{"compound": "AlPd₅Te₂", "space_group": "I4/mmm", "method": "r²SCAN", "G [GPa]": 23, "Young's modulus (Y) [GPa]": 56}
{"compound": "TiHf₂Lu₃C₄", "space_group": "P-3m1", "method": "r²SCAN", "G [GPa]": 88, "Young's modulus (Y) [GPa]": 214}
{"compound": "V₂PtO₆", "space_group": "C2/c", "method": "r2SCAN+U", "G [GPa]": 26, "Young's modulus (Y) [GPa]": 68}
{"compound": "VNiNaO₄", "space_group": "Imma", "method": "r²SCAN", "G [GPa]": 68, "Young's modulus (Y) [GPa]": 176}
{"compound": "HgPd₅RuNiSc₈", "space_group": "P4/nmm", "method": "r²SCAN", "G [GPa]": 41, "Young's modulus (Y) [GPa]": 109}
{"compound": "Rb2CuVS4", "space_group": "Fddd", "method": "r2SCAN+rVV10", "G [GPa]": 7, "Young's modulus (Y) [GPa]": 20}
{"compound": "Ru₂Cr₂La₃SrO₁₂", "space_group": "P1", "method": "r²SCAN", "G [GPa]": 68, "Young's modulus (Y) [GPa]": 182}
{"compound": "AlVO3", "space_group": "R3c", "method": "r²SCAN", "G [GPa]": 99, "Young's modulus (Y) [GPa]": 261}
{"compound": "Sc₅As₂Se", "space_group": "P4/nmm", "method": "r²SCAN", "G [GPa]": 57, "Young's modulus (Y) [GPa]": 140}
{"compound": "LiSbSeS", "space_group": "Cc", "method": "r2SCAN+rVV10", "G [GPa]": 17, "Young's modulus (Y) [GPa]": 43}
{"compound": "CsC₈", "space_group": "Cmmm", "method": "r²SCAN", "G [GPa]": 68, "Young's modulus (Y) [GPa]": 167}
{"compound": "CsBa₂Ta₂O₉B", "space_group": "P-42₁m", "method": "r²SCAN", "G [GPa]": 43, "Young's modulus (Y) [GPa]": 110}
{"compound": "cubic perovskite FeBaO₃", "method": "r²SCAN", "G [GPa]": 99, "Young's modulus (Y) [GPa]": 246}
{"compound": "Ta8Nb8InSe6S", "space_group": "P4mm", "method": "r2SCAN+rVV10", "G [GPa]": 63, "Young's modulus (Y) [GPa]": 157}
{"compound": "Si₃N₄", "space_group": "C2/m", "method": "r²SCAN", "G [GPa]": 97, "Young's modulus (Y) [GPa]": 241, "measured": "Si3N4 (phase not stated): shear modulus 122.2 GPa (ceramic, resonance), Young's modulus 310 GPa (bulk ball)"}
{"compound": "Sr₃KSbO₆", "space_group": "C2/c", "method": "r²SCAN", "G [GPa]": 42.9, "Young's modulus (Y) [GPa]": 109}